compound; symmetry; method; share of Sb s in the valence edge [%]
trigonal GeSb2O6; P312; r2SCAN+D4; 30